First-principles data

With DFT (PBEsol), we obtain for ScCu₃O₆ (space group Cmmm, no. 65) a formation energy of -1.3 eV per atom. With PBE0@PBE, we obtain for W2S2SeTe (space group P3m1) (-2% biaxial strain in the (0001) plane) a calculated band gap of 1.9 eV. With r2SCAN meta-GGA, we obtain for MnCoB₂ (space group Pmc2₁, no. 26) (at p = 2 GPa) a density of states within about 0.2 eV of the Fermi level of 0.397 states/eV per atom, a spin polarisation near the Fermi level of -50.19 %, a largest spin moment on one atom of 2.245 μB and an orbital moment of the most magnetic element of 0.013 μB. With DFT (PBEsol), we obtain for wurtzite beryllium monoxide (space group P6₃mc, no. 186) a hole mass (harmonic mean over directions) of 1.026 m_e.